r2SCAN run on orthorhombic Be2Ag4SiGeSe8 [Amm2] finished: electron effective mass = 0.15 m0
r2SCAN+D3(BJ)+SOC run on tetragonal La2Ir3CuAl4 [P-4m2] finished: electronic density of states near the Fermi level (within about 0.2 eV) = 0.678 states/eV per atom
BEEF-vdW run on rhombohedral Bi, +0.75% [1-100]/[11-20] shear strain (remark: doubtful: the k-mesh, or the interpolation on it, may be too coarse) finished: electronic density of states near the Fermi level (within about 0.2 eV) = 0.110 states/eV per atom
HSE06 run on rhombohedral Ca2PtNiO6 [R-3] finished: calculated bandgap = 1.07 eV
PBEsol run on orthorhombic FeCo2B [Pnma], (100) in-plane biaxial strain of -1% finished: longest Co–neighbour distance in the first coordination sphere = 2.034 Å, strain along the (100) plane normal = 1.481 %
PBEsol run on B2AsN [P-4m2] finished: VRH shear modulus G = 165.5 GPa, aggregate Young's modulus Y (VRH) = 394.8 GPa, stiffness matrix element C11 = 429.7 GPa, stiffness matrix element C12 = 93.66 GPa, stiffness matrix element C13 = 114.2 GPa, stiffness matrix element C33 = 425.3 GPa
mBJ run on tetragonal Cs4WO5 [I4] finished: electron effective mass = 3.39 m0
PET-MAD-S 1.6 (machine-learned potential) run on trigonal Hf3Ta2WN6 [P3m1], +3% axial strain along [11-20] at fixed cross-section finished: E_strained − E_unstrained = 13.86 meV/atom, uniaxial stress (+ tensile, − compressive) = 13.04 GPa
PBEsol+D3(BJ) run on C2ClNO [P-1], at 1 GPa (remark: doubtful) finished: hole effective mass (harmonic mean over directions) = 3.352 m0
HSE06 run on LiAgCrO4 [I-4], +1.2% uniaxial strain along [001] finished: energy at which optical absorption first reaches 10 per micrometre = 3.484 eV, reflectance R at λ = 589 nm = 11.40 %, real refractive index (589 nm) = 2.020, absorption index k at 589 nm = 0.000, real refractive index (193 nm) = 1.928, absorption index k at 193 nm = 0.690
HSE06 run on triclinic Al3AuO6 [P-1], under 2 GPa finished: calculated bandgap = 3.48 eV
SCAN run on rhombohedral BaLa2SnO6 [R-3] finished: electron effective mass = 0.52 m0
GW (G0W0 from HSE06) run on cubic MgSe [I-43m] finished: energy at which optical absorption first reaches 10 per micrometre = 5.776 eV, reflectance R at λ = 589 nm = 8.706 %, real refractive index (589 nm) = 1.837, absorption index k at 589 nm = 0.000, real refractive index (193 nm) = 2.767, absorption index k at 193 nm = 0.399 [lab value: MgSe (rock salt, Fm-3m): refractive index = 2.44 (at 589 nm)]
MS1 run on MgHg5SeTe5 [P3m1], -2.25% uniaxial strain along [1-100] finished: calculated bandgap = 0.00 eV
LDA run on Ni2GaS4 [Fd-3m] finished: formation energy per atom = -0.58 eV atom⁻¹
r2SCAN run on Mg3Ag2P2S [P4/mmm] finished: a = 3.883 Å, lattice constant c = 9.516 Å, density ρ = 4.429 g/cc, average nearest-neighbour interatomic distance = 2.636 Å, shortest center-to-vertex distance in the Ag coordination polyhedron = 2.746 Å, longest Ag–neighbour distance in the first coordination sphere = 3.020 Å
PBEsol run on tetragonal Cs2FeBrF6 [I4/mmm], FM ordering finished: magnetic moment = 0.50 μB/atom
LDA run on monoclinic MgMn2HgSTe3 [Pm] (remark: not the ground state; doubtful: it includes the strain energy of another functional's geometry) finished: formation energy per atom = -0.10 eV atom⁻¹
optPBE-vdW run on monoclinic MnPd2 [C2/m] finished: atomic volume = 15.1 Å3/atom
GW (G0W0 from HSE06) run on tetragonal Cs2GeI4 [I4/mmm] finished: calculated minimum direct energy gap = 1.762 eV
mTASK run on MgCd5S5Se [P3m1] finished: electron effective mass = 0.24 m0
rev-vdW-DF2 run on AlSe, sheet, -1% biaxial strain in its plane finished: lowest Γ-point phonon frequency excluding acoustic modes (imaginary reported as negative) = 59.62 cm⁻¹
PBEsol run on monoclinic SrTa2O6 [C2/m], (100) in-plane biaxial strain of +1% finished: calculated minimum direct energy gap = 4.015 eV [lab value: unstrained SrTa2O6 (orthorhombic, Pnma): band gap = 4.4 eV]
PET-OMat-S+D3(BJ) (machine-learned potential) run on triclinic Sn4SiCGe4 [P1], under 1 GPa finished: atomic volume = 23.6 Å3/atom
r2SCAN+rVV10 run on Ge2SeTe [P21/m], +3.38% shear strain between [100] and [010] finished: average nearest-neighbour interatomic distance = 2.622 Å, shortest center-to-vertex distance in the Ge coordination polyhedron = 2.547 Å, longest Ge–neighbour distance in the first coordination sphere = 3.455 Å
PBEsol run on trigonal NaAlTe2 [P-3m1] finished: atomic volume = 26.5 Å3/atom
r2SCAN run on monoclinic ordered Ca3As1.5P0.5 [Cm], lattice fixed to that of Sr6As3P finished: electron effective mass = 0.21 m0
PET-OMAD-S (machine-learned potential) run on Cd2Hg2SSe3 [P3m1] (remark: without LO-TO splitting) finished: highest phonon wavenumber at q = 0 (without LO–TO splitting) = 251 cm⁻¹
r2SCAN+D3(BJ) run on Zr2VS4Se2 [P3m1], at 4 GPa finished: a = 3.445 Å, lattice constant c = 17.97 Å, density ρ = 4.669 g/cc, average nearest-neighbour interatomic distance = 2.529 Å, shortest center-to-vertex distance in the Zr coordination polyhedron = 2.534 Å, longest Zr–neighbour distance in the first coordination sphere = 2.543 Å
PBEsol run on orthorhombic Re3Fe2Ni2 [Imm2], under 15 GPa finished: magnetic moment = 0.34 μB/atom
HSEsol run on tetragonal TaPd9Ga2 [P4/mmm] finished: calculated bandgap = 0.00 eV
PET-MAD-S 1.6+D3(BJ) (machine-learned potential) run on tetragonal NaCd2InS4 [I-42m] (remark: without LO-TO splitting) finished: highest phonon wavenumber at q = 0 (without LO–TO splitting) = 324 cm⁻¹